First-principles data

Q: What does r2SCAN+rVV10//rev-vdW-DF2 give for SiHCl<sub>3</sub>* → SiHCl<sub>2</sub>* + Cl* (MnP-type RhSi(011), b < a < c, Si-terminated, precovered with 12.6 Si nm⁻²) (A = 1.58 nm²) (remark: the same calculation in rev-vdW-DF2 missed its lab check on clean surfaces' barriers; the search may have missed a lower arrangement of the layer; the clean surface's value is doubtful; the saddle is mainly another motion than the bond's breaking; it binds differently on the clean surface)?
A: The coverage-induced shift of the transition-state energy from its clean-surface value, both relative to the gas phase is 0.40 eV.

Task: estimate the optB88-vdW//rev-vdW-DF2 result for the reaction Ni(CH2CHCH2)(Cp)* → Ni(CH2CHCH)(Cp)* + H* on Si-terminated NiSi2(111) precovered with 5.2 I per nm² (A = 1.15 nm²) (remark: the same calculation in rev-vdW-DF2 missed its lab check on clean surfaces' barriers; the barrier may be too high, as the path starts above the reactants' lowest state; the barrier may be too low, as DFT didn't follow the whole path; it binds differently on the clean surface).
Answer: coverage-induced shift of the transition-state energy from its clean-surface value, both relative to the gas phase 0.23 eV

Q: What does r2SCAN+rVV10//rev-vdW-DF2 give for the reaction Co(iPr-amd)2* → Co(CH3CH(CH2)NC(CH3)NCH(CH3)CH3)(iPr-amd)* + H* on Co/Si-terminated CoSi(100) precovered with 5.1 Cl per nm² (1.56 nm² cell, iPr-amd: N,N'-diisopropylacetamidinate) (remark: the same calculation in rev-vdW-DF2 missed its lab check on clean surfaces' barriers; the surface itself rearranges; the energy of spin polarization is rev-vdW-DF2's; the layer rearranges into a higher form than its reference, and a lower one may exist; the clean surface was searched harder than the layer; the slab's lower magnetic state isn't used; may be off by tenths of an eV, from the treatment of spin; may be bound too weakly, as this method favours another spin; it binds differently on the clean surface)?
A: The coverage-induced shift of the transition-state energy from its clean-surface value, both relative to the gas phase is 3.66 eV.

Q: What does rev-vdW-DF2 give for the reaction H2* + Cl* → HCl* + H* on Si-terminated IrSi(011) (axes b < a < c) precovered with 8.9 Cl per nm² (A = 1.57 nm²) (remark: this method missed its lab check on clean surfaces' barriers; it binds differently on the clean surface)?
A: The coverage-induced shift of the transition-state energy from its clean-surface value, both relative to the gas phase is 0.73 eV.